formula & space group & case & functional & remark & ideal tensile strength (first peak of the true stress) [GPa] & engineering tensile strain at the peak stress [%] & change in the ideal tensile strength from the pure host's [%] \\
\hline
AlN & P63mc & ordered alloy with Sn on 1 of 8 Al sites, wurtzite structure, neutral Al7SnN8 cell of symmetry Cm, in tension along [0001], other stresses relaxed & RPBE & not checked against measurements; may be of another magnetic state; the cell distorts with no load, and only one orientation of that was followed; earlier instabilities weren't tested & 24.6 & 11.2 & -30.7 \\
Mo & Im-3m & ordered alloy with As on 1 of 16 Mo sites, neutral Mo15As cell of symmetry Pm-3m, in tension along [100], other stresses relaxed & RPBE & not checked against measurements; earlier instabilities weren't tested & 21.5 & 12.5 & -21.4 \\